* alpha-iron disilicide, -2% uniaxial strain along [001]: PET-OMat-S (machine-learned potential) elastic strain energy 6.427 meV/atom, uniaxial stress (+ tensile, − compressive) -8.271 GPa
* Cd3HgTe4 (R3m), +0.75% uniaxial strain along [1-100]: r2SCAN elastic strain energy 0.244 meV/atom, uniaxial stress (+ tensile, − compressive) 0.298 GPa
* ordered AlAs0.5Sb0.5 (P3m1, no. 156), -3.6% biaxial strain in the (10-10) plane, other dimensions held: LDA elastic strain energy 34.13 meV/atom, mean in-plane normal stress in the tension-positive convention -6.444 GPa
* anticotunnite lithium oxide, -2.4% biaxial strain in the (001) plane: vdW-DF2 elastic strain energy 5.424 meV/atom, mean in-plane normal stress in the tension-positive convention -4.430 GPa
* Na2LiRhH6 (P-3m1), +0.8% biaxial strain in the (0001) plane: r2SCAN elastic strain energy 0.277 meV/atom, mean in-plane normal stress in the tension-positive convention 0.487 GPa
* 3R-copper aluminum oxide, -2% biaxial strain in the (11-20) plane: r2SCAN elastic strain energy 13.71 meV/atom, mean in-plane normal stress in the tension-positive convention -11.04 GPa
* CdAlSiN3 (P21, no. 4), +1.5% biaxial strain in the (100) plane: PBEsol elastic strain energy 5.753 meV/atom, mean in-plane normal stress in the tension-positive convention 5.386 GPa
* ordered Mg0.5Zn0.5Te (P-4m2, no. 115), +1.5% biaxial strain in the (100) plane, other dimensions held: r2SCAN elastic strain energy 4.235 meV/atom, mean in-plane normal stress in the tension-positive convention 1.457 GPa
* Sr4Sb2O (I4mm, no. 107), +2.4% biaxial strain in the (001) plane, other dimensions held: PET-OMat-S+D3(BJ) (machine-learned potential) elastic strain energy 11.17 meV/atom, mean in-plane normal stress in the tension-positive convention 2.346 GPa
* chalcopyrite ZnSiSb2, -0.5% biaxial strain in the (100) plane: SevenNet-0+D3(BJ) (machine-learned potential) elastic strain energy 0.131 meV/atom, mean in-plane normal stress in the tension-positive convention -0.158 GPa
* Cs2CaCd2Se4 (C2/m, no. 12), -3% biaxial strain in the (010) plane, other dimensions held: r2SCAN elastic strain energy 11.20 meV/atom, mean in-plane normal stress in the tension-positive convention -1.983 GPa
* MgZn3Se3Te (Amm2, no. 38), -1.5% biaxial strain in the (001) plane: PBEsol elastic strain energy 2.298 meV/atom, mean in-plane normal stress in the tension-positive convention -1.011 GPa
* CsAuMgTe2 (Cmme, no. 67), -3% biaxial strain in the (010) plane: r2SCAN elastic strain energy 6.034 meV/atom, mean in-plane normal stress in the tension-positive convention -0.917 GPa
* rhombohedral arsenic telluride, +1.6% biaxial strain in the (0001) plane: BEEF-vdW elastic strain energy 3.334 meV/atom, mean in-plane normal stress in the tension-positive convention 1.091 GPa
* magnesium cyanamide (R-3m, no. 166), +2.25% biaxial strain in the (0001) plane: r2SCAN elastic strain energy 5.666 meV/atom, mean in-plane normal stress in the tension-positive convention 3.888 GPa
* moganite (silica), +3% biaxial strain in the (100) plane: BKS (force field) (remark: doubtful) elastic strain energy 9.174 meV/atom, mean in-plane normal stress in the tension-positive convention 3.894 GPa
* SrAl2Te4 (I422), -1.5% biaxial strain in the (001) plane: rVV10 elastic strain energy 2.596 meV/atom, mean in-plane normal stress in the tension-positive convention -0.837 GPa
* double perovskite NaLa2TaO6, -2.4% biaxial strain in the (010) plane: r2SCAN elastic strain energy 9.347 meV/atom, mean in-plane normal stress in the tension-positive convention -4.647 GPa
* zinc-blende BeS (F-43m), +1% uniaxial strain along [110]: PBEsol elastic strain energy 0.708 meV/atom, uniaxial stress (+ tensile, − compressive) 1.637 GPa
* cubic indium nitride, -4.5% biaxial strain in the (110) plane, other dimensions held: PBEsol elastic strain energy 67.47 meV/atom, mean in-plane normal stress in the tension-positive convention -16.89 GPa
* tetragonal SiS2 (I-42d), +1.6% biaxial strain in the (110) plane: SOGGA11 elastic strain energy 1.670 meV/atom, mean in-plane normal stress in the tension-positive convention 0.798 GPa
* ordered Sc0.5In0.5N (R-3m, no. 166), +1.6% biaxial strain in the (0001) plane: r2SCAN elastic strain energy 8.191 meV/atom, mean in-plane normal stress in the tension-positive convention 6.902 GPa
* ordered AlP0.5Sb0.5 (R3m, no. 160), -4.5% biaxial strain in the (10-10) plane: MS1 elastic strain energy 48.17 meV/atom, mean in-plane normal stress in the tension-positive convention -7.098 GPa
* zinc-blende gallium nitride (F-43m, no. 216), +1% biaxial strain in the (110) plane: GFN1-xTB (tight binding) elastic strain energy 1.604 meV/atom, mean in-plane normal stress in the tension-positive convention 1.946 GPa
* Ba2LaRuO6 (R-3), -1% uniaxial strain along [0001]: PET-OMat-S+D3(BJ) (machine-learned potential) (remark: not the ground state) elastic strain energy 0.568 meV/atom, uniaxial stress (+ tensile, − compressive) -1.162 GPa
* CdZn3Se3Te (Pmm2, no. 25), +2.4% uniaxial strain along [010], other dimensions held: r2SCAN-L elastic strain energy 3.928 meV/atom, uniaxial stress (+ tensile, − compressive) 2.133 GPa
* FrTl2NbS4 (I-42m), +1.6% uniaxial strain along [110]: PET-MAD-S 1.6+D3(BJ) (machine-learned potential) elastic strain energy -1.264 meV/atom, uniaxial stress (+ tensile, − compressive) -0.243 GPa
* Re4S4Te3Se (R3m), +1% biaxial strain in the (0001) plane, other dimensions held: rMS-RPBEl elastic strain energy 2.337 meV/atom, mean in-plane normal stress in the tension-positive convention 1.819 GPa
* In3Al2As3Sb2 (R3m, no. 160), +3% biaxial strain in the (10-10) plane: r2SCAN elastic strain energy 16.54 meV/atom, mean in-plane normal stress in the tension-positive convention 2.993 GPa
* BeZnSe2 (P-4m2), +1% uniaxial strain along [001]: r2SCAN elastic strain energy 0.440 meV/atom, uniaxial stress (+ tensile, − compressive) 0.754 GPa
* silver aluminum sulfide (R-3m, no. 166), +2% biaxial strain in the (0001) plane: r2SCAN elastic strain energy 6.766 meV/atom, mean in-plane normal stress in the tension-positive convention 2.730 GPa
* Na2LiTaS4 (P-42m, no. 111), -2% uniaxial strain along [100]: PBEsol elastic strain energy 1.147 meV/atom, uniaxial stress (+ tensile, − compressive) -0.525 GPa